Calculated properties

Compound; Space group; Case; Theory; Remark; Result
amorphous SiO2 with 4.1 OH per nm²; -; "band of the C-H stretch of CH2 bonded to C and N (the 3rd highest in wavenumber of 3 such; one mode per cell) at the reacting site after the step O-H* + SiMe3(NC4H8) → O-SiMe2(NC4H8)* + CH4, 1.5 nm² cell"; rev-vdW-DF2; "such values missed their lab check in r2SCAN+rVV10; one small patch, and a learned potential made the glass; the product may have lower forms"; harmonic wavenumber 2902 cm⁻¹
hydroxyl-covered (0001) face of alpha-Al2O3 bearing 15.3 bridged OH groups per square nanometre; -; "C atom (bonded to H, 2 C and Mg; one of 3 alike) of intact adsorbed MgCp2, coverage = 0.73/nm2"; PBEsol ΔSCF on r2SCAN+rVV10 geometries; "not checked against measurements; partly dissociated, with a bond stretched by over 18%"; C 1s XPS chemical shift vs. C bonded to H, 2 C and Mg in gaseous Cp2Mg -3.14 eV
cubic gallium(III) antimonide; -; Na-on-Ga substitution, charge state -2, off-site Na (interstitial–vacancy-like), free-carrier scattering neglected, defect concentration 1×10²⁰ cm⁻³; PBEsol (partly with r2SCAN force constants) + T-matrix and Boltzmann transport; "the same calculation in r2SCAN missed its lab check on dopants that give free carriers; the defect's scattering is probably a little low; from a small supercell, whose images affect the defect strongly; the host's gap nearly or wholly closes in this functional"; "avg. phonon-defect relaxation rate 1/τ_def (f = 0.5 THz) 0.57 ns⁻¹; avg. phonon-defect relaxation rate 1/τ_def (f = 1 THz) 30 ns⁻¹; avg. phonon-defect relaxation rate 1/τ_def (f = 1.5 THz) 81 ns⁻¹; avg. phonon-defect relaxation rate 1/τ_def (f = 2 THz) 110 ns⁻¹; avg. phonon-defect relaxation rate 1/τ_def (f = 3 THz) 70 ns⁻¹"
ferroelectric orthorhombic hafnium dioxide; -; Zr-on-Hf substitution, charge -1, spin 1/2, about C1 symmetry, nucleus: Hf with 7 O at 2.06 to 2.22 Å, 3.51 Å from the atom with the most spin; HSE06; the electron may be partly the host's own; "Voronoi atomic spin population ρ 0.014 electrons; N_s↑ − N_s↓ in the atom's PAW sphere 0.001 electrons; d-projected spin magnetization within the atom's PAW sphere 0.013 electrons"
Si(111) with a single hydrogen atom chemisorbed on each first-layer silicon atom; -; etch step (*Si)SiH2F + H(g) → *Si• + SiH3F(g) (H• breaking the last Si-Si back bond), cell area 1.15 nm²; RPBE//r2SCAN+rVV10; not checked against measurements; "energy of adsorption before reaction (negative = favourable) 0.02 eV; net energy change from isolated reactants to isolated products -1.33 eV; ΔE (separated reactants → adsorbed products) -1.24 eV; energy required to desorb the volatile reaction product -0.10 eV"
amorphous AlOF; -; ligand transfer F* + Ga(NMe2)3 → NMe2* + GaF(NMe2)2, which hands NMe2 to a top Al atom (originally bonded to 4 F and 2 O), 1.39 nm² supercell; HSE06-D3(BJ)//r2SCAN+rVV10; "not checked against measurements; one site of one small amorphous model; the starting site has a lower form"; "adsorption energy of the reactant in the initial state, negative when bound -3.35 eV; energy of reaction between the separated reactants and the separated products -0.05 eV; ΔE_rxn (separated reactants → adsorbed products, before desorption) -2.10 eV; reaction energy of the product desorption step 2.05 eV"
Si3N4 on (001) silicon; -; "N atom (bonded to 3 Si at 1.76 to 1.82 Å; 3.6 Å from the defect's centre; 0.3 Å into the amorphous Si3N4 from the interface) at an N vacancy with added H (charge 0; 0.3 Å into the amorphous Si3N4 from the interface) in a stack"; HSE06 ΔSCF; "atoms' shifts narrowly missed their lab check; one small model of the interface; atoms move off their sites"; N 1s core-level shift (CLS) referenced to the same atom in the defect-free cell 0.00 eV
H2O coadsorbed with acac on Mo(321) (acac preadsorbed at 1.8 nm⁻²); -; 1.67 nm² cell, acac: acetylacetonate; optB88-vdW//rev-vdW-DF2; "the same calculation in rev-vdW-DF2 missed its lab check on clean surfaces; the layer has a lower arrangement that the search missed; the clean surface's cell may differ in width"; ΔΔE_ads vs. clean surface (positive = weaker binding) 0.11 eV
reaction RhO(Cp)* → RhO* + (Cp)* on Rh(100); -; -; harmonic transition-state theory on r2SCAN+rVV10//rev-vdW-DF2; "the same calculation in rev-vdW-DF2 missed its lab check on barriers; a bond is so stretched that an adsorbate may be little more than its pieces"; "log10 of the forward rate constant in s⁻¹ at 200 °C 6.1; log10 of the forward rate constant in s⁻¹ at 300 °C 7.2; log10 of the forward rate constant in s⁻¹ at 400 °C 8.0"
amorphous phase of In-Ga-Zn-O with 2:1:2 cation stoichiometry; -; "O atom (bonded to 1 In and 3 Zn; 3.34 Å from the defect) at an O vacancy holding one H (charge -1; as H on metal; the missing O was bonded to 1 Ga and 3 Zn; nearest metals Zn at 1.7 Å, Ga at 2.1 Å, Zn at 2.5 Å, Zn at 2.8 Å and In at 2.8 Å)"; r2SCAN; "such values missed their lab check; a learned potential made the glass; it may ionize in a larger cell; metals trap two of the electrons, and in HSE06 such forms are almost never as stable as charge +1"; "¹⁷O quadrupole coupling C_Q (eQV_zz/h) -2.64 MHz; electric-field-gradient (EFG) asymmetry η 0.55"
amorphous In-Ga oxide (In:Ga = 1:2); -; O atom (neighbours Ga at 1.90 Å (which has 4 O), Ga at 2.02 Å (6 O), In at 2.08 Å (5 O), In at 2.49 Å (6 O)), defect-free, quenched sample 6, 1 eV broadening, energy scale calibrated to ZnO's measured peak; r2SCAN with a full core hole; "such values missed their lab check; a learned potential made the glass"; "oxygen K-edge XAS onset (0.25 Mb cross-section threshold) 532.38 eV; O K-edge XAS centroid (528–548 eV) 538.66 eV; energy of the 1st of 3 peaks in the oxygen K-edge X-ray absorption spectrum 534.5 eV; O K-edge XAS peak position (peak 2 of 3) 536.6 eV; E_peak (O K-edge absorption, peak 3 of 3) 538.8 eV"
hafnium zirconate; Pc; Cr-on-Hf substitution, polar orthorhombic phase, Hf and Zr in alternate (001) planes, charge 0, spin 1, about C1 symmetry, nucleus: Zr with 7 O at 2.04 to 2.33 Å, 3.34 Å from the atom with the most spin; HSE06; not checked against measurements; "e²qQ/h (⁹¹Zr) 22.0 MHz; EFG asymmetry (V_xx − V_yy)/V_zz 0.82"